Computed values

Task: estimate the r2SCAN result for the (001) surface of Sr3MnN4 (space group P1) (ending in half a plane of Sr over SrN).
Answer: workfunction 2.30 eV

Q: What does r2SCAN+rVV10 with HSE06 band edges give for V_Ba in Ba₃Sb₂S₇ (space group No. 15) (site 8f at 0.13 0.26 0.44, in the growth that favours it most) (remark: further charges may be stable)?
A: The ΔEf(q = +3) with the Fermi energy at the VBM is 0.47 eV, the ΔEf(q = 0) with the Fermi energy at the VBM is 1.92 eV, the ΔEf(q = -1) with the Fermi energy at the VBM is 3.18 eV and the ΔEf(q = -2) with the Fermi energy at the VBM is 4.26 eV.

Q: What does r2SCAN give for a random solid solution of Sr₂Ru₀.₂₆₇Rh₀.₇₃₃O₄ (space group No. 139)?
A: The alloy formation energy relative to the end members is -21.5 meV/atom, the Ω (regular solution model) is -0.770 eV per shared site, the net spin magnetization is 0.18 μB/atom, the density is 5.90 g cm⁻³ and the relative volume deviation from Vegard's law is 0.5 %.

Task: estimate the HSE06 result for Cu diffusing interstitially in ordered ferroelectric Hf₀.₅Zr₀.₅O₂ (space group No. 7) (+2 charge state, unpaired electrons: 1).
Answer: migration energy (Em) parallel to [1 0 0] 1.98 eV

Task: estimate the r2SCAN result for Mn₃Co₄Si (101) (space group No. 139) (top layer Co, then Si).
Answer: workfunction 4.18 eV

Task: estimate the r2SCAN result for the Si_Ga–S_As pair in CuAu-I ordered In₀.₅Ga₀.₅As (space group No. 115) (an ordered alloy).
Answer: relative energy of the most stable configuration found at 4.84 Å separation (q = +2, closest pair set to zero) -0.30 eV and relative energy of the most stable configuration found at 5.01 Å separation (q = +2, closest pair set to zero) -0.33 eV

Q: What does HSE06 give for the (010) surface of wolframite-type MgWO4 (space group P2/c) (ending in 2 O over Mg, from the bulk band edges)?
A: The EA is 3.17 eV.

Q: What does r2SCAN+rVV10 with HSE06 band edges give for F_S in ZnIn₂Se₂S₂ (space group No. 1) (site 1a at 0.62 0.09 0.75, in the growth that favours it most) (remark: further charges may be stable)?
A: The formation energy ΔEf with the Fermi level at the center of the bandgap is 0.94 eV.

Task: estimate the r2SCAN+rVV10 result for RbGdS₂ (101̄4) (space group No. 166) (top layer S, then RbGd).
Answer: direction-averaged surface stress (tensile positive) 0.5 N/m

Task: estimate the r2SCAN result for ordered Hg₀.₅Cd₀.₂₅Zn₀.₂₅S (102) (space group No. 121) (top layer S, then Hg₂CdZnS₂).
Answer: direction-averaged surface stress (tensile positive) 0.1 N/m

Task: estimate the r2SCAN with HSE06 band edges result for Hᵢ in dimagnesium silicate (Mg₂SiO₄) (space group No. 36) (in the growth that favours it most).
Answer: formation energy ΔEf with the Fermi level at the center of the bandgap 1.68 eV

Task: estimate the r2SCAN with HSE06 band edges result for Sn_Bi in lisiguangite (BiCuPtS₃).
Answer: (0/-1) thermodynamic transition level above the valence band edge 0.08 eV and (0/-1) thermodynamic transition level below the conduction band edge 1.19 eV